{"compound": "beta-cristobalite SiO₂", "space_group": "I4̄2d", "system": "Al dopant on a Si site, +1% (001) epitaxial strain, dopant fraction 1/8", "method": "DFT-LDA", "total magnetic moment per cell [Bohr magnetons]": 1, "largest on-site spin moment [Bohr magnetons]": 0.127}
{"compound": "dolomite-type MgCdC₂O₆", "space_group": "R3̄", "system": "Li dopant on a Mg site, 1 of 4 replaced", "method": "DFT (r2SCAN)", "total magnetic moment per cell [Bohr magnetons]": 0.998, "largest on-site spin moment [Bohr magnetons]": 0.060}
{"compound": "LaSi2NbO8", "space_group": "I-4m2", "system": "Ga substituting for Si (site 2 of 2), 1 in 8", "method": "DFT (PBEsol)", "remark": "doubtful: the moment doesn't fit the electron count, so bands are partly filled on this k-mesh", "total magnetic moment per cell [Bohr magnetons]": 0.531, "largest on-site spin moment [Bohr magnetons]": 0.029}
{"compound": "TiSn₃S₈", "space_group": "R3̄m", "system": "P dopant on a S site (next to 2 Sn and 1 Ti), 1 of 16 replaced", "method": "DFT-LDA", "remark": "doubtful", "total magnetic moment per cell [Bohr magnetons]": 0.002, "largest on-site spin moment [Bohr magnetons]": 0.001}
{"compound": "ferroelectric SnPS₃", "system": "neutral P-on-S antisite (site 1 of 6), cell size N_atoms = 40", "method": "DFT-LDA", "remark": "doubtful: the moment doesn't fit the electron count, so bands are partly filled on this k-mesh", "total magnetic moment per cell [Bohr magnetons]": 0.731, "largest on-site spin moment [Bohr magnetons]": 0.115}
{"compound": "ordered Ge₀.₂₅Si₀.₇₅O₂", "space_group": "C2", "system": "neutral Si vacancy (site 2 of 2), cell size N_atoms = 24", "method": "DFT (PBE)", "total magnetic moment per cell [Bohr magnetons]": 4, "largest on-site spin moment [Bohr magnetons]": 0.981}
{"compound": "Al₃Ta₃N₈", "space_group": "Pm", "system": "neutral Al vacancy (site 3 of 3), cell size N_atoms = 42", "method": "DFT (PBE)", "total magnetic moment per cell [Bohr magnetons]": 3, "largest on-site spin moment [Bohr magnetons]": 0.483}
{"compound": "ordered AlAs₀.₅P₀.₅", "space_group": "P3m1", "system": "neutral Al vacancy (next to 3 As and 1 P), cell size N_atoms = 36", "method": "DFT (PBE)", "remark": "doubtful", "total magnetic moment per cell [Bohr magnetons]": 0.250, "largest on-site spin moment [Bohr magnetons]": 0.052}
{"compound": "W4S3Se5", "space_group": "P3m1", "system": "neutral W vacancy (site 1 of 4), 36-atom cell", "method": "PBE+rVV10L", "remark": "doubtful", "total magnetic moment per cell [Bohr magnetons]": 0.370, "largest on-site spin moment [Bohr magnetons]": 0.044}
{"compound": "Cs₂AgInCl₆ double perovskite", "space_group": "Fm3̄m", "system": "neutral Cs vacancy, cell size N_atoms = 30", "method": "PBE+D3(BJ)", "remark": "doubtful", "total magnetic moment per cell [Bohr magnetons]": 0.183, "largest on-site spin moment [Bohr magnetons]": 0.058}
{"compound": "zinc blende AlAs", "system": "neutral As vacancy, cell size N_atoms = 32", "method": "DFT (PBE)", "remark": "doubtful", "total magnetic moment per cell [Bohr magnetons]": 0.336, "largest on-site spin moment [Bohr magnetons]": 0.019}
{"compound": "MgCdZn2S4", "space_group": "R3m", "system": "P substituting for S (next to 1 Mg and 3 Zn), 25% P", "method": "DFT (r2SCAN)", "remark": "doubtful", "total magnetic moment per cell [Bohr magnetons]": 0.306, "largest on-site spin moment [Bohr magnetons]": 0.126}
{"compound": "Al2SeS", "system": "neutral Al vacancy (next to 1 Al and 3 Se) in a sheet, 36-atom cell", "method": "revPBE+D3(BJ)", "total magnetic moment per cell [Bohr magnetons]": 1, "largest on-site spin moment [Bohr magnetons]": 0.100}
{"compound": "AgCuBr2", "space_group": "R3m", "system": "Hg substituting for Ag, 1 in 7", "method": "PBE+D4", "total magnetic moment per cell [Bohr magnetons]": 0.907, "largest on-site spin moment [Bohr magnetons]": 0.122}
{"compound": "InGa₂AlO₆", "space_group": "R3", "system": "neutral Ga vacancy (site 2 of 2), cell size N_atoms = 40", "method": "PBE+D3(BJ)", "total magnetic moment per cell [Bohr magnetons]": 2.999, "largest on-site spin moment [Bohr magnetons]": 0.334}
{"compound": "Cu₂AlGaO₄", "space_group": "P3̄m1", "system": "Zn dopant on a Cu site, 1 of 8 replaced", "method": "DFT (r2SCAN)", "remark": "doubtful", "total magnetic moment per cell [Bohr magnetons]": 0.937}
{"compound": "pre-perovskite PbTiO₃", "space_group": "I4/m", "system": "In dopant on a Pb site, 1 of 8 replaced", "method": "DFT (r2SCAN)", "total magnetic moment per cell [Bohr magnetons]": 1, "largest on-site spin moment [Bohr magnetons]": 0.106}
{"compound": "delta-GaSe", "system": "Si dopant on a Ga site (site 1 of 4), with 12.5% silicon", "method": "r2SCAN+D3(BJ)", "remark": "doubtful", "total magnetic moment per cell [Bohr magnetons]": 0.172, "largest on-site spin moment [Bohr magnetons]": 0.021}
{"compound": "wurtzite GaN", "space_group": "P6₃mc", "system": "Zn dopant on a Ga site, 1 of 18 replaced", "method": "SCAN", "remark": "doubtful", "total magnetic moment per cell [Bohr magnetons]": 0.421, "largest on-site spin moment [Bohr magnetons]": 0.029}
{"compound": "SnSSe", "space_group": "P-3m1", "system": "Ta substituting for Sn, under -0.8% of biaxial strain in the (0001) plane (on the ordered crystal's own axes), 25% Ta", "method": "PBE+D3(BJ)-ATM", "remark": "doubtful: the moment doesn't fit the electron count, so bands are partly filled on this k-mesh", "total magnetic moment per cell [Bohr magnetons]": 0.538, "largest on-site spin moment [Bohr magnetons]": 0.290}
{"compound": "KYOS", "space_group": "Pmm2", "system": "neutral K vacancy, cell size N_atoms = 32", "method": "DFT (PBEsol)", "total magnetic moment per cell [Bohr magnetons]": 0.999, "largest on-site spin moment [Bohr magnetons]": 0.255}
{"compound": "MgAl₂H₈", "system": "Cd dopant on an Al site in a sheet, 1 of 8 replaced", "method": "DFT (PBE)", "remark": "doubtful", "total magnetic moment per cell [Bohr magnetons]": 1}
{"compound": "chalcostibite CuSbS₂", "system": "Mn dopant on a Cu site, 1 of 8 replaced", "method": "DFT-LDA", "remark": "doubtful: the moment doesn't fit the electron count, so bands are partly filled on this k-mesh", "total magnetic moment per cell [Bohr magnetons]": 4.883, "largest on-site spin moment [Bohr magnetons]": 4.474}
{"compound": "Ga₄TeSe₂S", "space_group": "P3m1", "system": "Br dopant on a S site, 1 of 4 replaced", "method": "PBE+D3", "remark": "doubtful", "total magnetic moment per cell [Bohr magnetons]": 0.444, "largest on-site spin moment [Bohr magnetons]": 0.090}